Task: estimate the PBEsol on HSE06 bands with spin–orbit coupling result for tetragonal Cd2SSe (P-4m2, No. 115) (+3% biaxial strain in the (110) plane).
Answer: electron mobility averaged over all directions at room temperature 530.0 cm2/V·s, 300 K electron mobility averaged within the strain plane 531.4 cm2/V·s, out-of-plane component of the electron mobility μn under in-plane strain (300 K) 527.4 cm2/V·s, 300 K hole mobility μp, avg. over crystal directions 60.48 cm2/V·s, average hole drift mobility in the plane of strain at room temperature 46.16 cm2/V·s and hole mobility μ⊥ at room temperature (perpendicular to the strain plane) 89.11 cm2/V·s

Q: What does DD-r2SCANH give for monoclinic SrC2 (C2/m, No. 12) (on the lattice of CaC2)?
A: The computed band-gap energy is 3.83 eV.

Q: What does PBEsol give for tetragonal NiCo2Al3 (P4/mmm, No. 123)?
A: The electronic DOS in a window of about ±0.2 eV centered on the Fermi energy is 0.581 states/eV per atom.

Task: estimate the rMS-RPBEl result for cubic Cu3AuIn8 (Pm-3m, No. 221).
Answer: formation energy -0.10 eV per atom

Q: What does r2SCAN give for wolframite InTaO4 (P2/c) (+1% uniaxial strain along [010])?
A: The static εr is 17.1.

Q: What does r2SCAN give for Ca4InGa5Si2 (Imm2)?
A: The formation energy is -0.50 eV per atom.

Task: estimate the LDA result for rhombohedral YAl3N4 (R3m, No. 160).
Answer: computed direct gap Eg,dir 2.744 eV

Q: What does revTPSS give for hexagonal VW2N3 (P-62c, No. 190) (remark: doubtful: it includes the strain energy of another functional's geometry)?
A: The formation energy is -0.58 eV per atom.